First-principles data

KYbS2 (R-3m, no. 166), (10-14) surface plane, top layer S, then KYb by r²SCAN → γ_surf 0.42 J/m²
Tm2ReB6 (Pbam, no. 55), (010) surface plane, top layer B, then TmB by r²SCAN → electron work function 3.57 eV